Formula	Space group	Case	Method	Remark	Result
Mg2Sc	P63/mmc	(10-10) surface, 11.1 Å film	DFT (r2SCAN)	-	γ_surf 0.9 J m-2
Mn3Ir	-	(0001) film, thickness of about 8 Å, with substitution of the outermost Mn by Al	DFT (PBEsol)	-	DOS within ~0.2 eV of E_F 0.923 states/eV per atom
Ga2AlSb3	P3m1	Zn incorporated on the Ga sublattice (site 1 of 2), 12.5% Zn substitution	DFT (PBE)	-	a-axis lattice constant 4.385 angstrom; unit-cell parameter c 10.78 angstrom; average of the 4 shortest interatomic distances from the doping site 2.655 angstrom; relative change in volume per atom -0.558 %
HfTa2Si6(001) surface	C222	d_slab = 19.9 Å	DFT (LDA)	doubtful: it includes the strain energy of another functional's geometry	γ_surf 2.8 J m-2
CsSb2Se4	P-1	neutral Se on the Sb site (3-fold site), 28-atom supercell, elemental reference states	PET-OMAD-S (machine-learned potential)	-	energy of formation 1.3 eV
Li2ClF(110) surface	P4/mmm	d_slab = 4.8 Å	DFT (PBEsol)	doubtful: the cells may differ in a second way, such as a distortion that only some of them made, so their differences needn't come from the stated change	electron affinity χ 1.4 eV
Al5PAs4	R3m	Ge incorporated on the P sublattice, 1 in every 4 substituted	LAK	doubtful: the moment doesn't fit the electron count, so bands are partly filled on this k-mesh	total spin moment per cell 0.830 μB; largest single-site spin moment (m_max) 0.206 μB
SnGeSeTe	Pm	sheet, 2 ML	r2SCAN+rVV10	-	reciprocal of the direction-averaged inverse hole effective mass 0.228 m_0